| Formula | System | Method | Remark | Result |
|---|---|---|---|---|
| InGaZnO4 in the amorphous phase | O atom (bonded to 2 Ga and 1 Zn; 2.67 Å from the defect) at an O vacancy (charge +2; the missing O was bonded to 1 Ga and 2 Zn; nearest metals Zn at 2.3 Å, Zn at 3.0 Å, Ga at 3.4 Å, Zn at 3.5 Å and Ga at 3.6 Å) | LAK on r²SCAN geometries | such values missed their lab check; a learned potential made the glass; includes a lasting rearrangement of the glass | C_Q (e²qQ/h) of ¹⁷O 4.78 MHz |
| amorphous In2O3 | O atom (bonded to 4 In; to 3 In without the defect; 3.98 Å from the defect) at interstitial H (charge -1; as a hydroxyl; nearest metals In at 2.6 Å, In at 2.6 Å, In at 2.8 Å, In at 2.9 Å and In at 3.0 Å) | r²SCAN | such values missed their lab check; a learned potential made the glass; it may ionize in a larger cell; metals trap two of the electrons, and in HSE06 such forms are almost never as stable as charge +1; includes a lasting rearrangement of the glass | C_Q (e²qQ/h) of ¹⁷O -2.96 MHz; electric field gradient asymmetry parameter 0.41 |
| amorphous indium gallium zinc oxide with an atomic ratio of In:Ga:Zn = 2:1:1 | O atom (bonded to 1 In and 2 Ga; 3.60 Å from the defect) at interstitial H (charge +1; as a hydroxyl; nearest metals Ga at 2.5 Å, In at 2.7 Å, In at 3.0 Å, In at 3.3 Å and Zn at 3.5 Å) | r²SCAN | such values missed their lab check; a learned potential made the glass | C_Q (e²qQ/h) of ¹⁷O 5.07 MHz; electric field gradient asymmetry parameter 0.43 |
| amorphous indium gallium zinc oxide with an atomic ratio of In:Ga:Zn = 1:1:2 | O atom (bonded to 1 In, 1 Ga and 2 Zn at 1.91 to 2.15 Å) (the lower in coupling of 2 such), defect-free, quenched sample 4 | LAK on r²SCAN geometries | such values missed their lab check; a learned potential made the glass | C_Q (e²qQ/h) of ¹⁷O -2.88 MHz |
| amorphous In-Ga oxide (In:Ga = 1:1) | O atom (bonded to 3 In and 1 Ga at 2.14 to 2.25 Å), defect-free, quenched sample 3 | HSE06 on r²SCAN geometries | such values missed their lab check; a learned potential made the glass | C_Q (e²qQ/h) of ¹⁷O 2.02 MHz |
| indium zinc oxide (amorphous, 5 In per 1 Zn) | O atom (bonded to 2 In and 2 Zn; 3.80 Å from the defect) at an O vacancy holding one H (charge +1; as H on metal; the missing O was bonded to 3 In and 1 Zn; nearest metals In at 2.0 Å, Zn at 2.5 Å, In at 2.6 Å, In at 2.8 Å and In at 3.0 Å) | HSE06 on r²SCAN geometries | such values missed their lab check; a learned potential made the glass | C_Q (e²qQ/h) of ¹⁷O -3.24 MHz |
| amorphous indium gallium zinc oxide with an atomic ratio of In:Ga:Zn = 1:2:1 | O atom (bonded to 1 In and 2 Ga; 3.83 Å from the defect) at an O vacancy holding one H (charge -1; as H on metal; the missing O was bonded to 2 In and 1 Ga; nearest metals Ga at 1.6 Å, In at 1.9 Å, In at 2.3 Å, In at 3.2 Å and Zn at 3.3 Å) | LAK on r²SCAN geometries | such values missed their lab check; a learned potential made the glass; metals trap two of the electrons, and in HSE06 such forms are almost never as stable as charge +1 | C_Q (e²qQ/h) of ¹⁷O 5.53 MHz |
| amorphous In-Ga-Zn oxide (In:Ga:Zn = 5:1:6) | O atom (bonded to 2 In, 1 Ga and 1 Zn; 3.60 Å from the defect) at an O vacancy (charge +2; the missing O was bonded to 3 In; nearest metals In at 2.3 Å, In at 2.5 Å, In at 3.0 Å, In at 3.2 Å and In at 3.3 Å) | LAK on r²SCAN geometries | such values missed their lab check; a learned potential made the glass; includes a lasting rearrangement of the glass | C_Q (e²qQ/h) of ¹⁷O 1.55 MHz |
| amorphous indium gallium zinc oxide with an atomic ratio of In:Ga:Zn = 3:2:1 | O atom (bonded to 1 In, 1 Ga and 1 Zn at 1.86 to 2.16 Å), defect-free, quenched sample 1 | HSE06 on r²SCAN geometries | such values missed their lab check; a learned potential made the glass; the sign means little, as η is near 1 | C_Q (e²qQ/h) of ¹⁷O 3.56 MHz |
| indium gallium oxide (amorphous, 1 In per 5 Ga) | O atom (bonded to 1 In and 2 Ga; 3.17 Å from the defect) at interstitial H (charge +1; as a hydroxyl; nearest metals Ga at 2.5 Å, Ga at 2.5 Å, Ga at 2.7 Å, Ga at 2.8 Å and Ga at 3.1 Å) | HSE06 on r²SCAN geometries | such values missed their lab check; a learned potential made the glass | C_Q (e²qQ/h) of ¹⁷O 5.77 MHz |
| Ga2O3 in the amorphous phase | O atom (bonded to 3 Ga; 2.81 Å from the defect) at an O vacancy (charge 0; the missing O was bonded to 3 Ga; nearest metals Ga at 1.6 Å, Ga at 1.6 Å, Ga at 3.0 Å, Ga at 3.1 Å and Ga at 3.8 Å) | HSE06 on r²SCAN geometries | such values missed their lab check; a learned potential made the glass | C_Q (e²qQ/h) of ¹⁷O 6.14 MHz |
| amorphous Ga-Zn oxide (Ga:Zn = 1:1) | O atom (bonded to 2 Ga and 1 Zn; 3.58 Å from the defect) at interstitial H (charge -1; as a hydroxyl; nearest metals Zn at 2.3 Å, Ga at 2.3 Å, Ga at 2.5 Å, Ga at 3.2 Å and Zn at 3.3 Å) | HSE06 on r²SCAN geometries | such values missed their lab check; a learned potential made the glass; it may ionize in a larger cell; metals trap two of the electrons, and in HSE06 such forms are almost never as stable as charge +1; includes a lasting rearrangement of the glass | C_Q (e²qQ/h) of ¹⁷O 3.62 MHz |
| amorphous In-Ga-Zn oxide (In:Ga:Zn = 2:2:1) | O atom (bonded to 1 In and 2 Ga; 2.76 Å from the defect) at interstitial H (charge -1; as H on metal; nearest metals In at 1.9 Å, In at 2.0 Å, In at 2.8 Å, In at 3.1 Å and In at 3.4 Å) | r²SCAN | such values missed their lab check; a learned potential made the glass; usually not the lowest form at this charge | C_Q (e²qQ/h) of ¹⁷O 4.86 MHz; electric field gradient asymmetry parameter 0.18 |
| amorphous indium gallium zinc oxide with an atomic ratio of In:Ga:Zn = 1:1:4 | O atom (bonded to 1 Ga and 3 Zn at 1.82 to 2.01 Å), defect-free, quenched sample 3 | LAK on r²SCAN geometries | such values missed their lab check; a learned potential made the glass | C_Q (e²qQ/h) of ¹⁷O -2.77 MHz |